| crystal | case | theory | remark | result |
|---|---|---|---|---|
| α-cristobalite SiO2(101) with 4.9 NH2 per nm² | etch step (*O)3Si(NH2) + HF(g) + HF(g) → (*O)3SiF + HF(g) + NH3(g) (HF replacing NH2, with a second HF as the proton's relay), 1.63 nm² cell | HSE06-D3(BJ)//r2SCAN+rVV10 with a ωB97M-V cluster correction | not checked against measurements; the surface is metastable, as it has a lower form | co-adsorption energy of the two reactant molecules (negative if bound) -1.33 eV; ΔE (separated reactants → separated products) -0.65 eV; final-state energy relative to the separated reactants (products still adsorbed) -1.43 eV; energy cost of releasing both volatile products from the surface into the gas phase 0.79 eV |
| fluorinated bixbyite Y2O3(111), with 9.3 F per nm² | etch step *YF3 + *O + HF(g) + H2O(g) → *YF3-F + *O-H + H2O(g) (HF splitting its H-F bond over YF3 and O, with H2O as the proton's relay), 1.94 nm² cell | HSE06-D3(BJ)//r2SCAN+rVV10 | not checked against measurements; the surface has many forms, and lower ones may exist | co-adsorption energy of the two reactant molecules (negative if bound) -1.42 eV; ΔE (separated reactants → separated products) -0.16 eV; final-state energy relative to the separated reactants (products still adsorbed) -0.99 eV |
| OH/H-terminated Si0.5Ge0.5(100) (OH on Si and H on Ge in each dimer, alternating sides of the row) | etch step (*Ge)(*GeH)(*Si)Si(OH) + HF(g) + HF(g) → (*Ge)(*Si)SiF(OH) + *GeH2 + HF(g) (HF breaking the Si-Ge dimer bond, with a second HF as the proton's relay), Si site with initial bond lengths Si–O 1.66 Å, Si–Si 2.36 Å, Si–Ge 2.40 and 2.46 Å, cleavage of the 2.46 Å bond, 1.22 nm² surface cell | HSE06-D3(BJ)//r2SCAN+rVV10 | not checked against measurements; one random arrangement of the alloy | co-adsorption energy of the two reactant molecules (negative if bound) -1.33 eV |
| β-Si3N4(0001) surface with 6.0 NH2 and 6.0 NH groups per nm² | etch step (*N)SiF3 + HF(g) + HF(g) → *NH + HF(g) + SiF4(g) (HF breaking the last Si-N back bond, with a second HF as the proton's relay; once the site has reacted with 2 HF; the site also has a dative bond), 1.50 nm² supercell | RPBE//r2SCAN+rVV10 | not checked against measurements; a proton is already shared or passed in the adsorbed state; other bonds change too; the reference surface relaxed to a lower form | co-adsorption energy of both molecules before reaction (negative if bound) -1.06 eV |
| silicon (100)-(2×1) surface whose dimers each carry one NH2 and one H, with NH2 always on the same side of the row | etch step (*Si)2(*SiH)Si(NH2) + HF(g) + H2O(g) → (*Si)2SiF(NH2) + *SiH2 + H2O(g) (HF breaking the Si-Si dimer bond, with H2O as the proton's relay), cell area 1.18 nm² | RPBE//r2SCAN+rVV10 | not checked against measurements | co-adsorption energy of the two reactant molecules (negative if bound) -0.60 eV |
| GaN(10-10) with NH2 and H coadsorbed on all surface Ga and N sites, respectively (one per site) | reaction N-GaMe2* + NH3 + NH3 → N-GaMe(NH2)* + CH4 + NH3 (co-reactant's ligand exchange; following N-H* + GaMe3 → N-GaMe2* + CH4; the grafted Ga is bonded to one N and one NH2 of the surface), cell area 0.99 nm² | rev-vdW-DF2//r2SCAN+rVV10 | not checked against measurements | co-adsorption energy of both molecules before reaction, negative if bound -0.86 eV; ΔE_rxn (separated reactants → separated products) -0.10 eV; E(separated products) − E(separated reactants) at the best site found -0.74 eV; energy change on going from infinitely separated reactants to surface-bound products, before any desorb -0.75 eV; desorption energy for both volatile products 0.64 eV |